Experiment gives InF3 (R-3c) a band gap of 8.2 eV. When cubic indium fluoride in Pm-3m, No. 221 is calculated with PBE0, the calculated band gap is 6.84 eV.